DFT results

With r2SCAN+D3(BJ)-ATM, we obtain for the (010) surface of ScIn3S6 [P21/m] (5.7 Å film) a surface energy γ of 0.6 J m-2.
Calculations on a (110)-oriented tetragonal ZnRh₂Ge surface [P4/mmm, #123] (film thickness 4.2 Å) with BEEF-vdW (remark: doubtful: it includes the strain energy of another functional's geometry) yield a surface energy γ of 1.3 J m-2.
Calculations on a (110)-oriented tetragonal Au₄NiY₅ surface [P4/mmm, #123] (film thickness 9.9 Å) with SevenNet-l3i5 (machine-learned potential) yield a surface energy γ of 0.7 J m-2.
With PBEsol+D3, we obtain for a (100)-oriented monoclinic GaInCu₂Se₂Te₂ surface [C2, #5] (film thickness 8.8 Å) (remark: doubtful: it includes the strain energy of another functional's geometry) a surface energy γ of 0.8 J m-2.
Calculations on the (010) surface of RuCrO4 [Cmmm] (9.6 Å film) with MACE-MPA-0 (machine-learned potential) yield a surface energy γ of 0.6 J m-2.
Calculations on the (100) surface of Rh2ZnIn2 [P4/mbm] (9.8 Å film) with r2SCAN yield a surface energy γ of 1.8 J m-2.
With WC, we obtain for a (110)-oriented orthorhombic La₂MgO₄ surface [Cmce, #64] (film thickness 5.0 Å) (remark: doubtful: it includes the strain energy of another functional's geometry) a surface energy γ of 1.2 J m-2.
Calculations on the (100) surface of IrSi [P21/c] (16.8 Å film) with HISS (remark: doubtful: it includes the strain energy of another functional's geometry) yield a surface energy γ of 2.1 J m-2.